DFT results

| Compound | System | Method | Remark | Result |
|---|---|---|---|---|
| Si(100)-(2×1), with one H on each dimer atom | reaction Si-H* + Si2Cl6 → Si-Cl* + SiH(SiCl3)Cl2 (ligand's swap with surface hydrogen; SiCl3 = trichlorosilyl), 1.18 nm² cell | transition-state theory on HSE06-D3(BJ)//r²SCAN+rVV10 with a ωB97M-V cluster correction | not checked against measurements | log10 of the rate constant of crossing the barrier in s⁻¹ (from the adsorbed state, 300 °C) -1.9; log10 of the rate constant of crossing the barrier in s⁻¹ (from the adsorbed state, 400 °C) 0.3 |
| SiO2 glass of ordinary density modelled by the bond-switching method | one triplet O2 molecule, at one cell's bottleneck, in a ring of 7 Si and 7 O atoms, centred 2.46 Å from the nearest atom of the undisturbed glass, closest contact O to O 2.52 Å | PBE0-D3(BJ) on r²SCAN+rVV10 geometries | the same calculation in r2SCAN+rVV10 missed its lab check on average over such films; the glass is a bond-switching model; the search can miss sites where the gas takes an electron or reacts | barrier to permeation (highest point of the easiest path through the glass, relative to the free gas) 0.63 eV |
| gaseous Ir(O2CH) | name: (formato)iridium | ωB97X-D3(BJ) | a ground state's spin is unsure | zero-point energy 0.632 eV; lowest harmonic wavenumber 164 cm-1; highest harmonic wavenumber 3108 cm-1 |
| Ti-doped m-Hf0.5Zr0.5O2 (P21/c), 6.25 cat% Ti | clamped to the polar phase's (001) plane at +3% biaxial strain, in its own lowest orientation, one quasi-random Hf15Zr15Ti2O64 cell | PBEsol | not checked against measurements | energy relative to the polar Pca21 film -114.2 meV per formula unit |
| wurtzite zinc oxide | Mg substituting for Zn, charge 0, atom: O with 1 Mg at 1.95 Å and 3 Zn at 1.97 to 1.98 Å, 2.0 Å from the defect | r²SCAN ΔSCF | such values missed their lab check | core-level O 1s binding-energy shift (relative to the perfect crystal) -0.07 eV; initial-state part of the O 1s shift (relative to the perfect crystal) -0.26 eV; final-state (screening) part of the O 1s shift (relative to the perfect crystal) 0.19 eV |
| gas-phase addition Nb((CH3)3CN)(N(CH3)2)3 + SiH4 → NbH(SiH3NC(CH3)3)(N(CH3)2)3 | - | PBE0-D3(BJ)//ωB97X-D3(BJ) | not checked against measurements | reaction enthalpy at 298 K -7.8 kJ/mol |
| Ba(OH)⁺ + OH + 2e⁻ channel in electron ionization of gas-phase Ba(OH)2 | - | B2GP-PLYP-D3(BJ)//ωB97X-D3(BJ) | not checked against measurements | thermochemical threshold energy at 0 K 8.97 eV |
| strontium–antimony neutral-atom pair in isolation | lowest electronic state found, spin-unrestricted | scalar-relativistic r²SCAN | - | net number of unpaired spins (2.2 Å apart) 1; net number of unpaired spins (2.4 Å apart) 1; net number of unpaired spins (2.6 Å apart) 1; net number of unpaired spins (2.8 Å apart) 1 |